Computed values

1. Li (111) (Im-3m) on top of MgB4 (100) (Pnma): r2SCAN+rVV10 (remark: this method failed a lab check: work of separation) work of separation (WoS) 1.82 J m-2